- α-cristobalite SiO<sub>2</sub>(101) at a hydroxyl coverage of 4.9 nm⁻² (one OH per silanol Si), reaction O-SiH2Me* + H2O → O-SiHMe(OH)* + H2 (co-reactant's ligand exchange; following O-H* + SiH3Me → O-SiH2Me* + H2; the grafted Si is bonded to one O of the surface), computational cell spanning 1.63 nm^2: rev-vdW-DF2//r2SCAN+rVV10 (remark: not checked against measurements) energy of adsorption of the unreacted species (exothermic taken as negative) -0.65 eV, energy of reaction ΔE<sub>r</sub> (reactants and products both separated) -1.35 eV, reaction energy ΔE<sub>r</sub> before product desorption, referenced to the separated reactants -1.42 eV, ΔE<sub>des</sub> (gaseous product) 0.06 eV
- the reaction AlCl3* → AlCl2* + Cl* on Al-terminated RuAl(100) precovered with 1.9 dmbd per nm², 1.61 nm² cell, dmbd: 2,3-dimethylbutadiene: harmonic transition-state theory on optB88-vdW//rev-vdW-DF2 (remark: the same calculation in rev-vdW-DF2 missed its lab check on clean surfaces' barriers; the saddle has no imaginary mode on a rigid slab; the layer rearranges into a higher form than its reference, and a lower one may exist; may be too fast, as any rise to the separated fragments isn't counted) log10 k<sub>f</sub>(200 °C) in s⁻¹ 1.7, log10 k<sub>f</sub>(300 °C) in s⁻¹ 3.6, log10 k<sub>f</sub>(400 °C) in s⁻¹ 5.0, base-10 logarithm of the reaction probability per incident gas molecule at 300 °C, if not blocked by the layer 0.0
- clean InP(110) surface, surface In atom (bonded to 3 P, and to N of the adsorbate; 2.4 Å below the adsorbate-free surface's top heavy atom) beside reacted NF3 (split into N (on In and P), 2 × F (on P) and F (on In)), surface concentration Γ = 0.68 nm⁻²: r2SCAN on r2SCAN+rVV10 geometries (remark: other products may be lower) ground-state QTAIM charge of In 1.08 e, QTAIM charge of In in the presence of the core hole, including the hole's charge 1.26 e
- amorphous multicomponent oxide with In, Ga and Zn cations in a mole ratio of 2:1:1, O atom (of a hydroxyl; neighbours Zn at 2.08 Å (which has 4 O), In at 2.17 Å (6 O), Zn at 2.21 Å (6 O); H at 0.972 Å; 0.97 Å from the defect) at interstitial H (charge +1; as a hydroxyl; nearest metals Zn at 2.5 Å, In at 2.6 Å, Zn at 2.7 Å, Ga at 2.9 Å and Zn at 2.9 Å): r2SCAN with a full core hole (remark: such values missed their lab check; a learned potential made the glass; includes a lasting rearrangement of the glass) oxygen K-edge absorption threshold shift ΔE relative to the same atom in the absence of the defect 1.49 eV, E<sub>centroid</sub>(with defect) − E<sub>centroid</sub>(without defect) for the same atom's O K-edge absorption 0.85 eV
- the reaction N2H4* + Cl* → NH2NH* + HCl* on Rh(100): harmonic transition-state theory on rev-vdW-DF2 (remark: this method missed its lab check on barriers; only an estimate, as no saddle converged; a reactant or product has no intact minimum) log10(k<sub>f</sub>/s⁻¹) at 200 °C, per site at unit coverages -3.3, log10(k<sub>f</sub>/s⁻¹) at 300 °C, per site at unit coverages -0.5, log10(k<sub>f</sub>/s⁻¹) at 400 °C, per site at unit coverages 1.5
- homogeneous gas reaction SiCl(CH<sub>3</sub>)<sub>3</sub> + CH<sub>3</sub> → Si(CH<sub>3</sub>)<sub>3</sub> + CH<sub>3</sub>Cl (abstraction route): ωB97X-D3(BJ) activation entropy at 298 K and 1 bar relative to the separated reactants on the doublet surface -117.1 J/(mol K), zero-point vibrational energy contribution to the enthalpy of activation from separated reactants along the doublet path 11.5 kJ mol⁻¹
- monoclinic zirconium dioxide [P2<sub>1</sub>/c], defect pair of Y replacing Zr and a vacancy on the O sublattice, charge +1, on the O site with 3 Zr at 2.05 to 2.16 Å, atom: Y with 6 O at 2.16 to 2.31 Å, part of the defect: r2SCAN ΔSCF (remark: such values missed their lab check, which had only other elements) Y 3d binding energy minus that of yttrium substituting for zirconium in charge state -1 0.80 eV, initial-state contribution to the Y 3d core-level shift relative to substitutional Y on the Zr site in charge state -1 0.85 eV, Y 3d XPS shift due to final-state effects (referenced to yttrium substituting for zirconium in the -1 charge state) -0.05 eV
- otherwise H-covered Si(110), reaction F* + H* → HF(g) (recombinative desorption) at two top atoms that face each other across a trough (Si-F and Si-H), 1.25 nm² cell: RPBE//r2SCAN+rVV10 (remark: not checked against measurements) ΔE to the non-interacting products (reaction energy) 2.89 eV, energy change of reaction up to the adsorbed products 3.03 eV, energy required to desorb the gaseous product -0.14 eV
- non-crystalline Ga-Zn oxide of metal composition Ga:Zn = 1:1, Zn atom (neighbours O at 1.92, 1.98, 1.99 and 1.99 Å; nearest metal Zn at 2.97 Å; 4.12 Å from the defect) at an O vacancy holding one H (charge 0; as H on metal; the missing O was bonded to 2 Ga and 1 Zn; nearest metals Ga at 1.9 Å, Ga at 2.0 Å, Zn at 3.4 Å, Ga at 3.7 Å and Ga at 3.7 Å): LAK on r2SCAN geometries (remark: a learned potential made the glass; this form is never the stable one in HSE06) spin-up minus spin-down s-electron count in the atomic PAW sphere 0.002 electrons, on-site p spin magnetisation within the PAW radius 0.001 electrons, d component of the site-projected spin magnetisation (PAW sphere) 0.000 electrons
- regular Si-Si bond with an added O atom near the SiO<sub>2</sub>/Si<sub>0.5</sub>Ge<sub>0.5</sub>(001) interface, Si<sub>0.5</sub>Ge<sub>0.5</sub> strained to Si, in the Si<sub>0.5</sub>Ge<sub>0.5</sub>, 1.6 Å away from interface 1: HSE (remark: one site in one model) total spin magnetization in charge state 0 0.00 μB, shortest bond length of the O atom, to Si, charge state 0 1.640 angstrom, intrinsic atomic orbital (IAO) partial charge of O in charge state 0 -0.91 e
- HfZrO4 [Pc], N on O's site next to Sr on Hf's site, polar orthorhombic phase, Hf and Zr in alternate (001) planes, charge 0, spin 1/2, on the O site with 2 Hf and 1 Zr at a mean 2.11 Å, about C1 symmetry, nucleus: O with 2 Zr at 2.06 to 2.18 Å and 1 Hf at 2.13 Å, 2.68 Å from the atom with the most spin: DD-PBE0 on HSE06 geometries ¹⁷O Fermi contact term -10.5 MHz, A<sub>dip</sub>(¹⁷O) (A∥ = A<sub>iso</sub> + 2A_dip) -4.93 MHz, ¹⁷O quadrupole coupling constant 2.27 MHz, Voronoi spin population of the atom 0.028 electrons
- clean Pt(111) surface, N atom (in C2H6N; bonded to 2 C, and to 2 Pt of the surface) of the adsorbed product of the step Ti(NMe2)4 → Ti(NMe2)3* + NMe2*, surface concentration Γ = 0.94 nm⁻²: r2SCAN+rVV10 (remark: the program warned about the relaxation's electronic state; the product may have lower forms) interatomic distance between bonded N and C atoms 1.47 angstrom, distance from N to the nearest surface Pt atom 2.09 angstrom, distance from N to the farthest surface Pt atom bonded to it 2.18 angstrom, vertical distance above the highest heavy atom of the adsorbate-free surface 1.8 angstrom